Within HSE06 ΔSCF on r²SCAN geometries, an In atom (with a share of the trapped electrons; neighbours O at 2.19, 2.24, 2.29 and 2.33 Å; H at 1.96 Å; nearest metal In at 2.93 Å; 1.81 Å from the defect) at an O vacancy holding one H (charge -1; as H on metal; the missing O was bonded to 2 In and 1 Zn; nearest metals In at 1.8 Å, In at 1.8 Å, Zn at 2.0 Å, Ga at 3.0 Å and Ga at 3.4 Å) in amorphous InGaZnO4 (cooled at 3 K/ps) (remark: not checked against measurements; a learned potential made the glass; metals trap two of the electrons, and in HSE06 such forms are almost never as stable as charge +1; without the cell's charged background, about 0.2 eV higher per unit of positive charge) is found to have a ΔE$_{B}$(In 3d) with respect to the pristine-film In average of -0.01 eV.